| Formula | Case | Method | Remark | Initial-state O 1s binding-energy shift (relative to its element's mean in the defect-free film) [eV] | Initial-state O 1s binding-energy shift (relative to the same atom without the defect) [eV] |
|---|---|---|---|---|---|
| amorphous InGaZnO4 (a-InGaZnO4) | O atom (bonded to 1 In, 1 Ga and 2 Zn; 3.95 Å from the defect) at an O vacancy holding one H (charge +1; as H on metal; the missing O was bonded to 1 In, 1 Ga and 2 Zn; nearest metals Ga at 1.9 Å, Zn at 2.3 Å, Zn at 2.4 Å, In at 2.5 Å and Zn at 3.2 Å) | r²SCAN | not checked against measurements; a learned potential made the glass; without the cell's charged background, about 0.2 eV higher per unit of positive charge; with the core hole its sign may differ | 0.12 | 0.25 |